| compound | case | method | remark | isotropic ¹⁷⁷Hf hyperfine coupling a [MHz] | axial ¹⁷⁷Hf hyperfine coupling b (A∥ = a + 2b) [MHz] |
|---|---|---|---|---|---|
| monoclinic HfO$_2$ | Mo substitutional on Hf (MoHf), charge -3, spin 1/2, about C1 symmetry, nucleus: Hf with 7 O at 1.99 to 2.29 Å, 3.89 Å from the atom with the most spin | r²SCAN on HSE06 geometries | hardly checked against measurements for such a metal; this charge is never the stable one; the isotropic part lacks core polarization | 6.61 | 0.28 |